Calculated properties

When substitutional Os on the Ir site in As3Ir in Im-3 (1 in 8) is calculated with DFT (LDA) (remark: doubtful: it includes the strain energy of another functional's geometry), the ΔE_sub is 1.3 eV.
When substitutional Cu on the Ag site in AgTi2 in I4/mmm (1 in 9) is calculated with PET-MAD-S 1.6 (machine-learned potential), the ΔE_sub is 0.1 eV.
When Ta substituting for Zr in ZrAg2 in I4/mmm (1 in 9) is calculated with DFT-PBEsol, the ΔE_sub is 1.7 eV.
We ran r2SCAN+rVV10 on substitutional Co on the Al site in Rh2O3(II)-type Al2O3 (1 in 16) and found that its ΔE_sub is 5.0 eV.
We ran DFT-r2SCAN on I substituting for Te (6-fold site) in Te4O9 in R-3 (1 in 8) (remark: doubtful: it includes the strain energy of another functional's geometry) and found that its ΔE_sub is 3.8 eV.
We ran PET-OMat-S (machine-learned potential) on substitutional Ga on the Ge site (next to 1 C) in C2Ge5Si9 in Pmm2 (1 in 20) and found that its ΔE_sub is 0.2 eV.
When In substituting for Sn in La3Ag4Sn2Ge2 in C2/m (1 in 6) is calculated with SOGGA, the ΔE_sub is 0.7 eV.
When Sb substituting for Se in ZnIr2Se4 in I41/amd (1 in 16) is calculated with SevenNet-l3i5 (machine-learned potential), the ΔE_sub is 0.3 eV.
When Ce substituting for Ti in rock-salt TiC in Fm-3m (1 in 16) is calculated with DFT-r2SCAN, the ΔE_sub is 4.3 eV.
We ran r2SCAN+rVV10 on substitutional Mn on the vanadium site in alpha-O5V2 in Pmmn (1 in 8) and found that its ΔE_sub is 3.9 eV.
When substitutional Mn on the Cr site (site 2 of 2) in C3CrTaTi in Cm (1 in 4) is calculated with DFT-HSE06 (remark: doubtful: the cell isn't fully relaxed), the ΔE_sub is 0.8 eV.
When substitutional Rh on the Hf site in t-HfO2 (1 in 8) is calculated with DFT (LDA) (remark: doubtful: it includes the strain energy of another functional's geometry), the ΔE_sub is 10.2 eV.
When substitutional Ta on the vanadium site in Si6VW2 in I4/mmm (1 in 4) is calculated with rev-vdW-DF2 (remark: doubtful: it includes the strain energy of another functional's geometry), the ΔE_sub is 0.2 eV.
We ran DFT-r2SCAN on substitutional I on the Se site in kesterite Cu2Se4SnZn (1 in 20) (remark: doubtful) and found that its ΔE_sub is 0.8 eV.
We ran DFT-r2SCAN on S substituting for As (site 2 of 5) in InAl5As5Sb in Pm (1 in 20) and found that its ΔE_sub is 0.4 eV.
We ran DFT-HSE06 on substitutional Mo on the W site in orthorhombic CW2 (1 in 16) and found that its ΔE_sub is -0.2 eV.